Calculated properties

Compound, Space group, Functional, Density of states within about 0.2 eV of the Fermi level [states/eV per atom]
Ga2Al2N3Sb, "Cm, No. 8", DFT (PBEsol), 0.172